DFT results

Crystal; Symmetry; Case; Theory; Energy difference ΔE with respect to the P3m1 arrangement having 9% dissimilar-atom pairs [meV per atom]
W2Mo2CrN5; P-6m2; P3m1 order with 18% unlike pairs; PET-OMat-S (machine-learned potential); 4.881